First-principles data

We ran r²SCAN on Mn at the Σ5 (310)[001] symmetric tilt grain boundary in fcc Ir (substituting for Ir 2.3 Å from the boundary plane, one solute atom per 0.94 nm²) (remark: this method missed its lab check) and found that its segregation energy ΔE_seg from a bulk Ir substitutional site (negative if bound) is 0.01 eV.